Computed values

Task: estimate the rev-vdW-DF2 result for Na<sub>4</sub>Br<sub>3</sub>Cl (Pm-3m, #221) (under 0.5 GPa).
Answer: m<sub>e</sub>* 0.33 mₑ

Task: estimate the DFT (PBEsol) result for KAsCO (R3m, #160).
Answer: m<sub>e</sub>* 0.67 mₑ

Task: estimate the PBE+D3(BJ) result for GaB5N4P2 (Cm).
Answer: m<sub>e</sub>* 0.84 mₑ

Task: estimate the PBE+D3(BJ) result for HfTiI<sub>8</sub> (P2, #3) (under uniaxial strain of -0.5% in the [100] direction) (remark: doubtful).
Answer: m<sub>e</sub>* 2.18 mₑ

Task: estimate the r²SCAN+rVV10 result for InGaO<sub>3</sub> II (under uniaxial strain of +3% in the [0001] direction).
Answer: m<sub>e</sub>* 0.21 mₑ

Task: estimate the DFT-LDA result for WMoS4 (Pm) (-1% biaxial strain in the (001) plane) (remark: doubtful).
Answer: m<sub>e</sub>* 0.53 mₑ

Q: What does optB88-vdW give for scheelite SrWO<sub>4</sub> (under uniaxial strain of +3.6% in the [001] direction)?
A: The m<sub>e</sub>* is 2.89 mₑ.

Q: What does vdW-DF-C09 give for Sr<sub>2</sub>TiSnO<sub>6</sub> (P4/mmm, #123) (under 8 GPa)?
A: The m<sub>e</sub>* is 0.62 mₑ.

Experimentally, ZnO (P63mc) has an electron mass of 0.23 m_e (single crystal, bare mass, nearly isotropic, cyclotron resonance).
Q: What does DFT (PBE) give for rock-salt ZnO (Fm-3m)?
A: The m<sub>e</sub>* is 0.17 mₑ.

Q: What does PW91 give for Cs<sub>4</sub>BiTaCl<sub>12</sub> (R-3m, #166) (biaxially strained by -1% in the (0001) plane) (remark: doubtful)?
A: The m<sub>e</sub>* is 4.50 mₑ.

Task: estimate the DFT (PBEsol) result for GeSi<sub>5</sub>N<sub>8</sub> (R-3m, #166).
Answer: m<sub>e</sub>* 0.33 mₑ

Q: What does DFT (PBE) give for CdZnSe<sub>2</sub> (P3m1, #156)?
A: The m<sub>e</sub>* is 0.08 mₑ.